gas-phase ZrCl4···In(CH3)3 adduct formed prior to ligand exchange to Zr(CH3)Cl3 and In(CH3)2Cl, spin multiplicity 1 by ωB97X-D3(BJ) → d(In–Cl) for the bond formed by the reaction 2.60 angstrom, MBO(In–Cl) for the bond formed during the reaction 0.41